First-principles data

Within PBEsol + defect scattering theory, V on Ni's site in NiAl in Pm-3m (remark: not checked against measurements; the functionals differ widely) is found to have a dilute-limit defect resistivity per at.% of 13.1 μΩ cm per at.%.
An O atom (bonded to 4 Zn; 2.71 Å from the defect) at an O vacancy (charge 0; the missing O was bonded to 2 In and 1 Zn; nearest metals Zn at 1.6 Å, In at 1.9 Å, In at 2.3 Å, Zn at 2.7 Å and Zn at 3.1 Å) in amorphous ternary oxide containing indium and zinc in a mole ratio of 1 to 3 was studied in LAK on r²SCAN geometries (remark: such values missed their lab check; a learned potential made the glass; it may ionize in a larger cell), where its ¹⁷O NMR quadrupolar coupling parameter C_Q equals 2.87 MHz.
Within r²SCAN+rVV10, the reaction O-H* + Hf(MeCp)2Me(OMe) → O-Hf(MeCp)2Me* + MeOH (Hf(MeCp)2Me(OMe) = methoxo(methyl)bis(methylcyclopentadienyl)hafnium) at a full inhibitor layer of acetylacetone (enol) (bound by Hacac + OH* → C5H7O2* + H2O; 3.3 per nm²), less one molecule per cell, on a-HfO2 slab with 6.7 surface OH per nm² (supercell area of 1.19 nm²) (remark: not checked against measurements; a surface atom is drawn up, over an unknown barrier; one patch of a glass that a learned potential made) is found to have a reaction energy from the separated reactants to the separated products of 0.61 eV.
Within PBEsol, a substitutional hafnium impurity at the silicon site (Hf_Si) in beta-silicon carbide (charge state q = 0) (remark: from a small supercell, whose images affect the defect strongly) is found to have an interatomic separation r(Hf-C) for the 4 C atoms closest to Hf of 2.08 angstrom and a stretching force constant between hafnium and each of its 4 nearest carbon atoms of 15.3 eV/Å².